V2FeBeP2 (P-4m2) by r2SCAN+rVV10 → volume per atom 10.9 Å^3/atom
MnCrSe2 (C2/m, monoclinic) by r2SCAN → ρ 5.56 g/cm³, formation energy with respect to competing phases 56 meV/atom, cohesive energy 3.73 eV/atom
FeMoO4 (F-43m, cubic) by r2SCAN → ρ 2.35 g/cm³, formation energy with respect to competing phases 103 meV/atom, cohesive energy 5.44 eV/atom; vs measured: FeMoO4 (β (MnMoO4 type, monoclinic), C2/m): density 4.368 g/cm³ (X-ray density)
Fe(OH)2F (Cc, monoclinic), transition: Néel by r2SCAN+U fit to orders, mean field → T_N^MF (total-energy mapping) 634 K
spinel Y2ZnS4 by HSE06 → computed electronic band gap 1.67 eV
K2CoMnS4 (F222, orthorhombic) by r2SCAN → computed electronic band gap 0.05 eV
YCu4Cd (F-43m, cubic) by r2SCAN → volume per atom 15.3 Å^3/atom
MnGaAl (P4/nmm, tetragonal) by r2SCAN → maximum magnetic moment on an individual atom 2.58 μ_B, μ_0M_s 0.00 T, magnitude of the spin polarisation P at the Fermi energy 0.0 %, lowest energy among non-FM spin configurations, referenced to FM -25 meV per magnetic atom
Na2LiBiF6 (Pmn21, orthorhombic) by r2SCAN+rVV10 → ΔEf -2.86 eV/atom
K2MgSbI (P4/nmm) by optB86b-vdW → volume per atom 36.0 Å^3/atom
GdMn2 (Fd-3m) by r2SCAN+rVV10 → volume per atom 20.1 Å^3/atom
HfTa2N2 (R-3m) by r2SCAN → ρ 14.92 g/cm³, cohesive energy 7.66 eV/atom, density of states at the Fermi level 0.37 per eV per atom